At the r2SCAN+rVV10 level, InSbTeZn (#160) shows a magnetic moment of 0.00 μB per atom.

According to r2SCAN+rVV10, BaCl₅CsLi₂ (#123) has a magnetic moment of 0.00 μB per atom.

At the r2SCAN meta-GGA level, B₄MgMo (#191) shows a magnetic moment of 0.00 μB per atom.

At the DFT (PBEsol) level, Ag₂KSb (#11) shows a magnetic moment of 0.00 μB per atom.

According to r2SCAN+rVV10, K3Ba2Bi3 (Fmmm) has a magnetic moment of 0.00 μB per atom.

According to r2SCAN meta-GGA, B₂TcTi₂ (#65) has a magnetic moment of 0.00 μB per atom.

At the r2SCAN meta-GGA level, SrHF (P-62m) shows a magnetic moment of 0.00 μB per atom.

According to r2SCAN meta-GGA, PdSi₃Tm₂ (#191) (remark: 4f moments left out) has a magnetic moment of 0.00 μB per atom.

At the r2SCAN meta-GGA level, Cl₅NNa₂ORu (#31) shows a magnetic moment of 0.00 μB per atom.

According to r2SCAN+rVV10, Cs₃CuS₉Te (#64) has a magnetic moment of 0.00 μB per atom.

At the r2SCAN meta-GGA level, Na₅Sn₂ (#166) shows a magnetic moment of 0.00 μB per atom.

According to r2SCAN meta-GGA, Bi₂Li₃Pr (#164) (remark: 4f moments left out) has a magnetic moment of 0.00 μB per atom.